Formula  Space group  Case  Theory  Remark  Result
isopropanol adsorbed on clean Al(111)  -  molecular adsorbate, areal density 0.91 nm⁻²  r²SCAN+rVV10  -  work function change on adsorption -1.05 eV
α-cristobalite SiO<sub>2</sub>(101) surface with 4.9 single silanol groups per nm²  -  band of the O-H stretch of weakly hydrogen-bonded OH bonded to Si (the 3rd highest in wavenumber of 3 such; one mode per cell) at the reacting site after the step O-H* + HfCp2Cl2 → O-Hf(C5H5)2Cl* + HCl, supercell cross-section 1.6 nm²  r²SCAN+rVV10  such values missed their lab check in r2SCAN+rVV10; the product may have lower forms  harmonic wavenumber 3674 cm-1; harmonic wavenumber with D in place of H 2677 cm-1
wurtzite indium mononitride  P6<sub>3</sub>mc, #186  N vacancy, defect charge +1, conc. 1E20 cm-3, w/o free-carrier scattering, directional avg.  r²SCAN + T-matrix and Boltzmann transport  this method missed its lab check on dopants that give free carriers; the defect's scattering is probably a little low; a lower structure may have been missed; this charge state may not be the stable one  lattice thermal conductivity at 200 K 54.2 W/(m K); lattice thermal conductivity at 400 K 32.7 W/(m K); lattice thermal conductivity at 600 K 24.0 W/(m K)
N on O's site with added H near the interface of amorphous HfO2 on amorphous In2O3  -  0.6 Å into the amorphous In2O3 from interface 1  DFT (r2SCAN)  one site in one model; includes a wider rearrangement of the stack; a lower state of another sort isn't counted; the passivant doesn't stay bonded at the defect; an unsure charge correction; its depth differs with its charge; not checked against measurements  binding energy (positive if bound) relative to a free H atom (charge +5 before and after) 3.09 eV; binding energy (positive if bound) relative to a free H atom (Fermi level at the VBM of amorphous In2O3) 4.70 eV; binding energy (positive if bound) relative to a free H atom (Fermi level at mid-gap of amorphous In2O3) 4.14 eV; binding energy (positive if bound) relative to a free H atom (Fermi level at the CBM of amorphous In2O3) 3.58 eV
post-reactive complex in the gas-phase reaction of MoH<sub>3</sub>Cl<sub>2</sub> with H<sub>2</sub> to give MoH<sub>4</sub>Cl and HCl  -  multiplicity: doublet  ωB97X-D3(BJ)  -  H-Cl distance (bond that the reaction forms) 1.28 Å; H-Cl Mayer bond order (bond that the reaction forms) 0.95
Mg-W codoped zincblende AlN with 6.25% and 2.08% of the cations replaced, respectively  -  σ = 0, single SQS configuration, Al<sub>44</sub>Mg<sub>3</sub>WN<sub>48</sub>  DFT (PBEsol)  not checked against measurements  energy relative to the wurtzite phase 36.8 meV per formula unit
alpha-germanium(II) selenide  -  barium at the germanium position (BaGe)  hybrid DFT (HSE06)  -  only stable charge 0.00 e
hafnon (hafnium(IV) silicate)  -  bismuth at the hafnium position (BiHf), N↑ − N↓ equivalent to 1 μB at q = 0 and 0 μB at q = -1  DD-r²SCAN  such values missed their lab check  emission width at 0 K (electron capture at charge 0) 0.63 eV; emission width at 0 K (hole capture at charge -1) 0.57 eV
aqueous-phase oxidation of the Ge-Ge bond of GeH<sub>2</sub>(OH)-GeH<sub>3</sub> (Ge cluster model) by PAA + HF  -  3 additional explicit water molecules, 1 M preassociated etchant, stepwise oxidation  ωB97M-V/SMD//B3LYP-D4  this method missed its lab check; probably too high, as this functional overestimates saddles with a long O-O bond  electronic energy of the second transition state relative to the separated reactants (Ge-O forms, Ge-Ge breaks, O-O breaks and 2 H transfers) 57.0 kJ/mol
reaction NiH(tmeda)Cl* → Ni(tmeda)Cl* + H* on Ni(111)  -  tmeda: tetramethylethylenediamine  harmonic transition-state theory on optB88-vdW//rev-vdW-DF2  the same calculation in rev-vdW-DF2 missed its lab check on barriers  log10 of the forward rate constant in s⁻¹ (200 °C) 10.5; log10 of the forward rate constant in s⁻¹ (300 °C) 11.0; log10 of the forward rate constant in s⁻¹ (400 °C) 11.3; log10 of the backward rate constant in s⁻¹ (300 °C, per site at unit coverages) 11.1
In_As close to the HfO<sub>2</sub>–InAs(001) interface, InAs In-terminated  -  8.2 Å into the InAs from interface 1, the upper cation-terminated (001) face of InAs against HfO<sub>2</sub>, site bonded to 4 In  HISS  one site in one model; not converged with the cell's size; the same calculation in HSE06 missed its lab check  effective correlation energy U (charge +1) 0.27 eV
reaction Ru(PhEt)(chd)* → Ru(cyclo[C(CH2CH2)CHCHCHCHCH])(chd)* + H* on Ru(10-15) precovered with 5.9 NH per nm²  -  1.69 nm² cell, PhEt: ethylbenzene, chd: 1,3-cyclohexadiene  rev-vdW-DF2  this method missed its lab check on clean surfaces' barriers; the layer rearranges into a higher form than its reference, and a lower one may exist; the search may have missed a lower arrangement of the layer  energy of the transition state relative to the gas-phase reactant -2.01 eV; energy of the transition state less that on the clean surface, both relative to the gas 3.02 eV
beta-trisilicon tetranitride  -  carbon-hafnium pair (CSi–HfSi), spin magnetic moments of 1 and 0 μB in charge states +1 and 0, respectively, metastable in charge state 0  HISS  such barriers missed their lab check, and real ones can be far lower  classical capture barrier from the configuration-coordinate curves (hole capture at charge 0) 0.08 eV; Marcus capture barrier (hole capture at charge 0) 0.06 eV
bond scission step AlH(CH<sub>3</sub>)<sub>2</sub>* → Al(CH<sub>3</sub>)<sub>2</sub>* + H* on the Al/Ir-terminated (110) facet of IrAl at an initial coverage of 7.8 Cl* per nm²  -  cell cross-section 1.02 nm^2  r²SCAN+rVV10//rev-vdW-DF2  the same calculation in rev-vdW-DF2 missed its lab check on clean surfaces' barriers; the saddle has no imaginary mode on a rigid slab; the layer rearranges into a higher form than its reference, and a lower one may exist; any barrier to entering the layer is left out; the saddle is mainly another motion than the bond's breaking; the top lies below the separated reactants or products  energy of the transition state relative to the gas-phase reactant -2.11 eV
distorted, bare (100) slab of cubic TaN  -  surface Ta atom (bonded to 5 N, and to C of the adsorbate; 0.5 Å below the adsorbate-free surface's top heavy atom) beside intact adsorbed acetone, coverage = 0.65/nm2  r²SCAN+rVV10  the thin slab distorts; the surface is metastable, as it has a lower form  shortest bond length Ta-N 2.18 Å; longest bond length Ta-N 2.36 Å; bond length Ta-C (to the adsorbate) 2.29 Å
borosilicate glass with four B to 15 Si (modelled as Si30B8O72)  -  reaction Si-O + NH3 → Si-NH2 + H-O of one molecule with one Si-O bond, at one 1.61 Å bond picked as typical, with the attacked Si bonded to 4 O, and the leaving O to 2 Si at an angle of 153° to the bond  transition-state theory on r²SCAN+rVV10  not checked against measurements; the glass is a bond-switching model; other bonds change too; no tunnelling or back reaction  log10 of the rate per bond in s⁻¹ (in equilibrium with the gas at 1 bar, 400 °C) -7.0; log10 of the rate per bond in s⁻¹ (in equilibrium with the gas at 1 bar, 900 °C) -1.7
InAl3As4  P-43m, #215  Er on the In site, an ordered alloy  DD-RSH-CAM  -  distance from the Er atom to its nearest neighbour, As (charge 0) 2.72 Å; displacement of the Er atom from the lattice site (charge 0) 0.02 Å
gas-phase ligand exchange between WCl<sub>5</sub> and Ga(CH<sub>3</sub>)<sub>3</sub> to form W(CH<sub>3</sub>)Cl<sub>4</sub> and Ga(CH<sub>3</sub>)<sub>2</sub>Cl  -  -  ωB97M-V//ωB97X-D3(BJ)  not checked against measurements; strong spin-orbit coupling is left out  reaction enthalpy at 298 K -62.1 kJ/mol; Gibbs energy of reaction at 100 °C and 1 bar -65.7 kJ/mol; Gibbs energy of reaction at 200 °C and 1 bar -67.3 kJ/mol; Gibbs energy of reaction at 300 °C and 1 bar -69.0 kJ/mol; Gibbs energy of reaction at 400 °C and 1 bar -70.7 kJ/mol
ZrSi2  Cmcm  Ga migration by the vacancy mechanism, on Si's site, paired with a vacancy of Si, axes c < a < b  optB86b-vdW on r²SCAN geometries  not checked against measurements  solute-vacancy binding energy (positive if they attract) -0.09 eV
amorphous In-Ga-Zn oxide (In:Ga:Zn = 1:4:1)  -  O atom (bonded to 1 In, 2 Ga and 1 Zn at 1.88 to 2.19 Å), defect-free, quenched sample 7  DFT (r2SCAN)  such values missed their lab check; a learned potential made the glass  quadrupole coupling C_Q of ¹⁷O -2.98 MHz; field-gradient asymmetry η 0.87
shorted metal-ferroelectric-metal structure of Pca2_1 HfO<sub>2</sub>(001) with W(110) as top and bottom electrodes  -  8 cation planes thick, bcc W strained to fit the film, abrupt single-domain model, polarization counted from cubic fluorite, with 1 O removed for each outermost cation at its top interface  PBEsol on r²SCAN+rVV10 geometries  not checked against measurements; such voltages were far off in lab checks, mostly with the wrong sign  built-in voltage (top electron barrier minus bottom, at zero displacement field) -0.72 V
cubic Y2O3  Ia-3  Ca on Y's site next to F on O's site, charge +1, spin 1/2, on the Y site with 6 O at a mean 2.28 Å, about C1 symmetry, nucleus: F with 3 Y at 2.34 to 2.47 Å and 1 Ca at 2.43 Å, part of the defect, 3.65 Å from the atom with the most spin  r²SCAN on HSE06 geometries  -  net spin on the atom (in its Voronoi cell) 0.000 electrons
the reaction MoO2Br2* + SiH3* → MoO2Br* + SiH3Br* on Si-terminated Mo5Si3(110)  -  -  rev-vdW-DF2  a much lower path may exist; further bonds break past the saddle  Mo-Br distance in the transition state (breaking bond) 2.60 Å; Br-Si distance in the transition state (forming bond) 3.18 Å; magnitude of the transition state's imaginary frequency (rigid slab) 70 cm-1; net Bader charge on the adsorbate in the transition state -1.88 e; zero-point correction to the forward barrier -0.06 eV
rutile germanium(IV) oxide  -  interstitial zinc diffusion, path: the lowest for long-range travel along one line, charge +2  DFT (r2SCAN)  not checked against measurements  migration barrier at a hydrostatic volume change of -1.5% 0.061 eV; migration barrier at a hydrostatic volume change of +1.5% 0.052 eV; migration barrier at -2% biaxial strain in the (001) plane 0.044 eV; migration barrier at +2% biaxial strain in the (001) plane 0.050 eV; migration barrier at -1% strain under uniaxial stress along [100] in the most favourable orientation 0.137 eV; migration barrier at +1% strain under uniaxial stress along [100] in the most favourable orientation 0.137 eV
amorphous mixed oxide of indium, gallium and zinc in the atomic proportions 5:1:6  -  In atom (bonded to 5 O at 2.08 to 2.19 Å) (the lower in coupling of 2 such), defect-free, melt-quenched sample 6  HSE06 on r²SCAN geometries  such values missed their lab check, which had only other elements; a learned potential made the glass  quadrupole coupling C_Q of ¹¹⁵In 45 MHz
reaction Al(CH<sub>3</sub>)<sub>2</sub>Cl* → Al(CH<sub>3</sub>)<sub>2</sub>* + Cl* on Al/Ni-terminated NiAl(110) precovered with 7.5 Cl per nm²  -  cell cross-section 0.94 nm^2  r²SCAN+rVV10//rev-vdW-DF2  the same calculation in rev-vdW-DF2 missed its lab check on clean surfaces' barriers; no saddle was found on the path  energy of the proposed path's top relative to the gas-phase reactant 0.55 eV; energy of the proposed path's top less that on the clean surface, both relative to the gas 1.70 eV
Ge(001)-2×1 with all other surface sites capped by Cl  -  band of the antisymmetric Si-H stretch of SiH3 bonded to Ge (2 modes per cell) at the reacting site after the step SiH4(g) → SiH3* + H* (at the two atoms of one dimer (bare Ge and bare Ge)), supercell cross-section 2.6 nm²  rev-vdW-DF2  the product may have lower forms  mean length of the stretching bonds 1.489 Å
gaseous Cu(OH)(dmap)  -  name: (1-dimethylamino-2-propoxo)(hydroxo)copper  G0W0@ωB97X-D3(BJ)//ωB97X-D3(BJ)  not checked against measurements  binding energy of occupied level 31 (counted from the highest, with levels of like energy grouped) 14.9 eV; binding energy of occupied level 32 (counted from the highest, with levels of like energy grouped) 15.1 eV; binding energy of occupied level 33 (counted from the highest, with levels of like energy grouped) 15.4 eV; binding energy of occupied level 34 (counted from the highest, with levels of like energy grouped) 15.7 eV; binding energy of occupied level 35 (counted from the highest, with levels of like energy grouped) 15.7 eV; binding energy of occupied level 36 (counted from the highest, with levels of like energy grouped) 16.5 eV
diamond cubic elemental silicon  Fd-3m, #227  gallium-selenium pair (GaSi–SeSi), charge 0, spin 1/2, about C3v symmetry, nucleus: Si with 4 Si at 2.36 Å, 4.49 Å from the atom with the most spin, mean of 3 alike  PBEsol on HSE06 geometries  probably depends on the cell's size; the isotropic part lacks core polarization  isotropic ²⁹Si hyperfine coupling a -13.4 MHz; axial ²⁹Si hyperfine coupling b (A∥ = a + 2b) 0.05 MHz
amorphous gallium zinc oxide with an atomic Ga:Zn ratio of 5:1  -  Ga atom (bonded to 5 O at 1.83 to 2.05 Å), defect-free, melt-quenched sample 4  DFT (r2SCAN)  such values missed their lab check; a learned potential made the glass  quadrupole coupling C_Q of ⁷¹Ga 13.4 MHz; field-gradient asymmetry η 0.29
disilicon dinitride oxide (Si<sub>2</sub>N<sub>2</sub>O)  Cmc2<sub>1</sub>, #36  aluminum-boron pair (AlSi–BSi), charge -1, spin 1/2, about C1 symmetry, nucleus: Si with 1 O at 1.61 Å and 3 N at 1.74 Å, 4.0 Å from the atom with the most spin  DD-PBE0 on HSE06 geometries  -  net spin on the atom (in its Voronoi cell) 0.002 electrons
amorphous indium gallium oxide with an atomic In:Ga ratio of 1:2  -  O atom (bonded to 1 In and 2 Ga; 3.38 Å from the defect) at an O vacancy (charge 0; the missing O was bonded to 1 In and 2 Ga; nearest metals In at 1.6 Å, Ga at 1.7 Å, Ga at 2.4 Å, Ga at 3.2 Å and Ga at 3.7 Å)  DFT (r2SCAN)  such values missed their lab check; a learned potential made the glass  quadrupole coupling C_Q of ¹⁷O 4.90 MHz; field-gradient asymmetry η 0.40